r2SCAN on HSE06 geometries predicts that the Be_{Al}-H_{i} complex in AlN (aluminum nitride) (charge -1, spin 1/2, about Cs symmetry, nucleus: N with 1 Be at 1.86 Å, 3 Al at 1.87 to 1.91 Å and 1 H at 2.01 Å, 2.01 Å from the atom with the most spin, mean of 2 alike) (remark: this charge is never the stable one; in a test radical the isotropic part was over 25% off the all-electron value) has an a_iso(¹⁴N) of 21.5 MHz and a dipolar hyperfine coupling T of ¹⁴N (A∥ = A_iso + 2T) of 4.87 MHz.

HSE gives Pt_{Ga} in GaN (gallium nitride) (charge +2, spin 1/2, about Cs symmetry, nucleus: N with 3 Ga at 1.97 to 2.02 Å and 1 Pt at 1.98 Å, 1.98 Å from the atom with the most spin, mean of 2 alike) an a_iso(¹⁴N) of 16.8 MHz, a dipolar hyperfine coupling T of ¹⁴N (A∥ = A_iso + 2T) of 10.9 MHz, a C_Q(¹⁴N) of 2.46 MHz, a η_Q of 0.18, a Voronoi spin population of the atom of 0.196 electrons and a s-projected spin magnetization within the atom's PAW sphere of 0.008 electrons.

DD-PBE0 on HSE06 geometries gives Cd_{Si} in beta-silicon nitride (space group P6_3/m) (charge 0, spin 1, about Cs symmetry, nucleus: N with 3 Si at 1.72 to 1.73 Å, 4.8 Å from the atom with the most spin, mean of 2 alike) an a_iso(¹⁴N) of 1.74 MHz, a dipolar hyperfine coupling T of ¹⁴N (A∥ = A_iso + 2T) of 1.64 MHz, a C_Q(¹⁴N) of -2.09 MHz and a Voronoi spin population of the atom of 0.056 electrons.

r2SCAN on HSE06 geometries gives Co_{Si} in Si2N2O (disilicon dinitride oxide) (space group Cmc2_1) (charge +1, spin 3, about C1 symmetry, nucleus: N with 2 Si at 1.72 to 1.73 Å and 1 Co at 1.80 Å, 1.8 Å from the atom with the most spin) (remark: in a test radical the isotropic part was over 25% off the all-electron value) an a_iso(¹⁴N) of 7.52 MHz and a dipolar hyperfine coupling T of ¹⁴N (A∥ = A_iso + 2T) of 1.57 MHz.

r2SCAN on HSE06 geometries predicts that the N_{O}-Zr_{Al} complex in alpha-aluminum oxide (space group R-3c) (charge -1, spin 1/2, about C1 symmetry, nucleus: N with 3 Al at 1.83 to 1.92 Å and 1 Zr at 2.06 Å, part of the defect, 2.06 Å from the atom with the most spin) (remark: in a test radical the isotropic part was over 25% off the all-electron value) has an a_iso(¹⁴N) of -1.60 MHz and a dipolar hyperfine coupling T of ¹⁴N (A∥ = A_iso + 2T) of 0.24 MHz.

r2SCAN on HSE06 geometries gives Vac_{B} in h-boron nitride (space group P6_3/mmc) (at the measured lattice, charge 0, spin 1/2, about C2v symmetry, nucleus: N with 3 B at 1.44 to 1.45 Å, 2.38 Å from the atom with the most spin, mean of 4 alike) (remark: may be spin-contaminated; in a test radical the isotropic part was over 25% off the all-electron value) an a_iso(¹⁴N) of 13.8 MHz and a dipolar hyperfine coupling T of ¹⁴N (A∥ = A_iso + 2T) of 2.94 MHz.

DD-PBE0 on HSE06 geometries predicts that the N_{O}-Y_{Hf} complex in monoclinic hafnia (space group P2_1/c) (charge +3, spin 1/2, on the O site with 3 Hf at a mean 2.08 Å, about C1 symmetry, nucleus: N with 2 O at 1.34 to 1.36 Å, 2 Hf at 2.47 to 2.58 Å and 1 Y at 2.95 Å, part of the defect and with the most spin) has an a_iso(¹⁴N) of 40.5 MHz, a dipolar hyperfine coupling T of ¹⁴N (A∥ = A_iso + 2T) of 40.8 MHz, a C_Q(¹⁴N) of 4.94 MHz and a Voronoi spin population of the atom of 0.657 electrons.

PBEsol on HSE06 geometries gives N on O's site next to N on O's site in hexagonal La2O3 (space group P-3m1) (charge +1, spin 1/2, on the O site with 6 La at a mean 2.73 Å and the O site with 4 La at a mean 2.39 Å, about Cs symmetry, nucleus: N with 1 N at 1.36 Å and 3 La at 2.34 to 2.50 Å, part of the defect, 1.36 Å from the atom with the most spin) (remark: this charge is never the stable one) an a_iso(¹⁴N) of 4.49 MHz, a dipolar hyperfine coupling T of ¹⁴N (A∥ = A_iso + 2T) of 16.7 MHz, a C_Q(¹⁴N) of -3.77 MHz and a Voronoi spin population of the atom of 0.369 electrons.